Calculations on MgRaPH (P3m1, #156) (under biaxial strain of +0.5% in the (0001) plane) with r2SCAN+D3(BJ) yield a V/N of 22.6 Å³ per atom.